Calculated properties

Q: What does r²SCAN give for Y₂CoC₄ (space group Ibam, No. 72)?
A: The compression modulus is 146 GPa.

Q: What does r²SCAN give for Ni₅SbAs (space group P4/mmm, No. 123)?
A: The absorptive part of the interband relative permittivity at 3 eV is 11 and the absorptive part of the interband relative permittivity at 5 eV is 7.4.

Q: What does r²SCAN give for YCoAl11 (space group C2/m)?
A: The elastic stiffness constant C46 is -10.0 GPa.

Q: What does r²SCAN give for Np₂O₂BrCl (space group P4mm, No. 99)?
A: The valence-band effective DOS at room temperature is 4.9e+20 per cm³ and the energy offset ΔE to the next same-spin valence band is 0.00 eV.